Computed values

Crystal & System & Method & Remark & In 1s BE shift (initial state only) vs. mean In BE of the defect-free film [eV] & Defect-induced initial-state shift in the In 1s binding energy of the same atom [eV] \\
\hline
non-crystalline InGaZnO$_4$ formed by cooling at 270 kelvin per picosecond & In atom (bonded to 6 O; 2.79 Å from the defect) at interstitial H (charge +1; as a hydroxyl; nearest metals In at 2.7 Å, Zn at 2.8 Å, In at 2.8 Å, In at 3.1 Å and In at 3.1 Å) & r2SCAN & not checked against measurements; a learned potential made the glass; includes a lasting rearrangement of the glass; without the cell's charged background, about 0.2 eV higher per unit of positive charge; with the core hole its sign may differ & -0.06 & -0.01 \\
a-InZnO (In:Zn = 5:1) & In atom (bonded to 6 O; 3.70 Å from the defect) at interstitial H (charge +1; as a hydroxyl; nearest metals In at 2.5 Å, In at 2.6 Å, In at 2.7 Å, In at 2.9 Å and In at 3.0 Å) & r2SCAN & not checked against measurements; a learned potential made the glass; without the cell's charged background, about 0.2 eV higher per unit of positive charge; with the core hole its sign may differ & 0.26 & 0.11 \\
a-InGaO (In:Ga = 3:1) & In atom (bonded to 5 O; 3.56 Å from the defect) at an O vacancy holding one H (charge -1; as H on metal; the missing O was bonded to 3 In and 1 Ga; nearest metals In at 2.0 Å, Ga at 2.1 Å, In at 2.5 Å, In at 3.3 Å and In at 3.6 Å) & r2SCAN & not checked against measurements; a learned potential made the glass; it may ionize in a larger cell; metals trap two of the electrons, and in HSE06 such forms are almost never as stable as charge +1; includes a lasting rearrangement of the glass; without the cell's charged background, about 0.2 eV higher per unit of positive charge; with the core hole its sign may differ & 0.28 & 0.20 \\
amorphous indium gallium zinc oxide with an atomic ratio of In:Ga:Zn = 10:1:1 & In atom (bonded to 6 O; 2.85 Å from the defect) at interstitial H (charge -1; as H on metal; nearest metals In at 1.8 Å, In at 2.1 Å, In at 2.8 Å, In at 2.8 Å and In at 2.8 Å) & r2SCAN & not checked against measurements; a learned potential made the glass; usually not the lowest form at this charge; without the cell's charged background, about 0.2 eV higher per unit of positive charge; with the core hole its sign may differ & -0.14 & 0.10 \\
amorphous indium gallium zinc oxide with an atomic ratio of In:Ga:Zn = 4:1:1 & In atom (bonded to 5 O and 1 H; to 6 O without the defect; 2.25 Å from the defect) at an O vacancy holding one H (charge +1; as H on metal; the missing O was bonded to 3 In and 1 Ga; nearest metals In at 2.2 Å, In at 2.2 Å, In at 2.3 Å, Ga at 2.4 Å and In at 3.1 Å) & r2SCAN & not checked against measurements; a learned potential made the glass; without the cell's charged background, about 0.2 eV higher per unit of positive charge; with the core hole its sign may differ & 0.19 & 0.31 \\
a-InGaO (In:Ga = 1:1) & In atom (bonded to 6 O; 3.92 Å from the defect) at interstitial H (charge -1; as H on metal; nearest metals In at 1.8 Å, Ga at 2.1 Å, In at 2.3 Å, Ga at 3.3 Å and In at 3.4 Å) & r2SCAN & not checked against measurements; a learned potential made the glass; usually not the lowest form at this charge; without the cell's charged background, about 0.2 eV higher per unit of positive charge; with the core hole its sign may differ & -0.30 & -0.02 \\
amorphous indium gallium zinc oxide with an atomic ratio of In:Ga:Zn = 4:2:3 & In atom (bonded to 6 O; 3.45 Å from the defect) at interstitial H (charge -1; as H on metal; nearest metals In at 1.8 Å, In at 2.1 Å, Zn at 2.5 Å, Ga at 2.5 Å and Zn at 3.2 Å) & r2SCAN & not checked against measurements; a learned potential made the glass; usually not the lowest form at this charge; without the cell's charged background, about 0.2 eV higher per unit of positive charge; with the core hole its sign may differ & -0.17 & -0.04 \\
non-crystalline In$_2$O$_3$ & In atom (bonded to 5 O; 2.90 Å from the defect) at an O vacancy holding one H (charge +1; as H on metal; the missing O was bonded to 3 In; nearest metals In at 1.9 Å, In at 2.0 Å, In at 2.9 Å, In at 3.6 Å and In at 3.7 Å) & r2SCAN & not checked against measurements; a learned potential made the glass; without the cell's charged background, about 0.2 eV higher per unit of positive charge; with the core hole its sign may differ & 0.33 & 0.51 \\
amorphous indium gallium zinc oxide with an atomic ratio of In:Ga:Zn = 3:1:1 & In atom (bonded to 5 O; to 6 O without the defect; 2.84 Å from the defect) at interstitial H (charge -1; as a hydroxyl; nearest metals Zn at 2.5 Å, Ga at 2.5 Å, Zn at 2.5 Å, In at 2.6 Å and In at 2.8 Å) & r2SCAN & not checked against measurements; a learned potential made the glass; it may ionize in a larger cell; metals trap two of the electrons, and in HSE06 such forms are almost never as stable as charge +1; includes a lasting rearrangement of the glass; without the cell's charged background, about 0.2 eV higher per unit of positive charge; with the core hole its sign may differ & 0.33 & 0.26 \\
amorphous indium gallium zinc oxide with an atomic ratio of In:Ga:Zn = 2:1:1 & In atom (bonded to 6 O; 3.40 Å from the defect) at an O vacancy holding two H (charge 0; as two H on metals; the missing O was bonded to 1 In, 1 Ga and 2 Zn; nearest metals In at 1.9 Å, Ga at 2.0 Å, Zn at 2.1 Å, Zn at 2.2 Å and Zn at 3.6 Å) & r2SCAN & not checked against measurements; a learned potential made the glass; with the core hole its sign may differ & 0.18 & -0.03 \\
amorphous indium gallium zinc oxide with an atomic ratio of In:Ga:Zn = 3:1:2 & In atom (bonded to 5 O; 3.38 Å from the defect) at an O vacancy holding one H (charge +1; as H on metal; the missing O was bonded to 2 In, 1 Ga and 1 Zn; nearest metals Zn at 2.0 Å, In at 2.1 Å, Ga at 2.3 Å, In at 2.5 Å and Zn at 3.2 Å) & r2SCAN & not checked against measurements; a learned potential made the glass; without the cell's charged background, about 0.2 eV higher per unit of positive charge; with the core hole its sign may differ & 0.05 & 0.07 \\
amorphous indium gallium zinc oxide with an atomic ratio of In:Ga:Zn = 1:1:2 & In atom (bonded to 5 O; 3.79 Å from the defect) at interstitial H (charge +1; as a hydroxyl; nearest metals In at 2.5 Å, In at 2.6 Å, Zn at 2.7 Å, In at 2.8 Å and Zn at 2.8 Å) & r2SCAN & not checked against measurements; a learned potential made the glass; without the cell's charged background, about 0.2 eV higher per unit of positive charge; with the core hole its sign may differ & -0.32 & 0.02 \\
amorphous indium gallium zinc oxide with an atomic ratio of In:Ga:Zn = 2:1:3 & In atom (bonded to 6 O; 3.88 Å from the defect) at an O vacancy holding two H (charge +2; as one H on metal and a hydroxyl; the missing O was bonded to 1 In and 3 Zn; nearest metals Zn at 1.7 Å, Zn at 2.2 Å, Zn at 2.2 Å, In at 2.5 Å and Zn at 3.0 Å) & r2SCAN & not checked against measurements; a learned potential made the glass; without the cell's charged background, about 0.2 eV higher per unit of positive charge; with the core hole its sign may differ & 0.18 & -0.25 \\